{"formula": "CaHoV2O6", "sg": "Pc", "xc": "r2SCAN+U", "G-modulus [GPa]": 100, "Young's modulus E [GPa]": 257}
{"formula": "Nd2Ti2O5Se2", "sg": "I4/mmm", "xc": "r2SCAN+rVV10", "heat of formation [eV/atom]": -3.1}
{"formula": "AlBa₃O₅", "sg": "No. 62", "xc": "DFT (r2SCAN)", "G-modulus [GPa]": 32, "Young's modulus E [GPa]": 85}
{"formula": "(100)-oriented AlRhPr surface", "sg": "No. 62", "xc": "DFT (r2SCAN)", "work function [eV]": 2.7}
{"formula": "GdMoC2", "sg": "Pnma", "case": "(101) surface, slab: large", "xc": "RPBE", "RPBE adsorption energy of OH [eV]": -2.114}
{"formula": "GaTbI", "sg": "No. 164", "xc": "r2SCAN+D4", "remark": "4f moments left out", "magnetic moment per atom [μB/atom]": 0.0}
{"formula": "(010)-oriented AlInBaTe₄ surface", "sg": "No. 23", "case": "slab: large", "xc": "the study of adsorption in HSE06 (starting from r2SCAN's structures)", "H adsorption energy (HSE06) [eV]": 1.34}
{"formula": "YFe5B2", "sg": "Immm", "xc": "DFT (r2SCAN)", "volume [Å^3/atom]": 12}
{"formula": "Zr6CoGa2", "sg": "P-62m", "xc": "DFT (r2SCAN)", "lowest formation energy of an A_B + B_A antisite defect pair [eV]": 1.09}
{"formula": "BaCuSeF", "sg": "P4/nmm", "xc": "DFT (r2SCAN)", "heat of formation [eV/atom]": -2.3}
{"formula": "Mn8Si2B3", "sg": "Pmmn", "case": "(001) surface", "xc": "DFT (r2SCAN)", "r2SCAN-calculated hydrogen adsorption energy ΔE_H [eV]": -0.86, "r2SCAN-calculated sulfur adsorption energy ΔE_S [eV]": -2.63, "E_ads(H) − E_ads(S) (r2SCAN) [eV]": 1.77}
{"formula": "(001)-oriented AgCu₄ surface", "sg": "No. 129", "xc": "DFT (r2SCAN)", "surface energy [J/m²]": 1.0}
{"formula": "CuRb₂F₅", "sg": "No. 123", "xc": "DFT (r2SCAN)", "volume [Å^3/atom]": 18}
{"formula": "YAgSn", "sg": "P-62m", "case": "(10-10) surface", "xc": "DFT (r2SCAN)", "surface energy [J/m²]": 1.2}
{"formula": "V₂Zn₄O₉", "sg": "No. 4", "case": "element: O", "xc": "DFT (r2SCAN)", "mean screening shift of the O 1s core level [eV]": 1.25}
{"formula": "NiNb", "sg": "No. 51", "xc": "r2SCAN+rVV10", "remark": "the magnetic order is undecided", "maximum magnetic moment on an individual atom [Bohr magnetons]": 0.16, "magnetisation μ_0M [T]": 0.15, "abs((N_↑ − N_↓)/(N_↑ + N_↓)) at E_F [%]": 7, "energy gain of the FM state over the most stable alternative spin configuration [meV per magnetic atom]": 0.0}
{"formula": "W15IrC16", "sg": "Fmm2", "case": "compare: mixture", "xc": "RPBE against the same mixture relaxed again", "RPBE energy relative to the mixture of competing phases [meV/atom]": 73}
{"formula": "RuSeS", "sg": "P213", "xc": "DFT (r2SCAN)", "K_0 [GPa]": 164}
{"formula": "PdTb₆Se₅", "sg": "No. 12", "xc": "DFT (r2SCAN)", "volume [Å^3/atom]": 24}
{"formula": "Cu₁₃Li₃", "sg": "No. 38", "xc": "RPBE", "remark": "−1.12 eV on another face", "RPBE adsorption energy of OH [eV]": -0.43}
{"formula": "(111)-oriented Ir₇Cr surface", "sg": "No. 225", "xc": "RPBE", "adsorption energy of atomic hydrogen at the GGA-RPBE level [eV]": -0.49, "adsorption energy of atomic oxygen at the GGA-RPBE level [eV]": 0.08, "RPBE adsorption energy of H relative to that of O [eV]": -0.57}
{"formula": "Cu2SiSeS2", "sg": "Cmc21", "xc": "derived from HSE06, and from the study of doping limits (r2SCAN, against HSE06's band edges)", "energy difference between the n-type and p-type doping limits [eV]": 1.62}
{"formula": "Bi₈Se₃S₉", "sg": "No. 2", "xc": "HSE06+D3", "heat of formation [eV/atom]": -0.4}
{"formula": "RhFeSb₄", "sg": "No. 2", "xc": "DFT (r2SCAN)", "K_0 [GPa]": 76}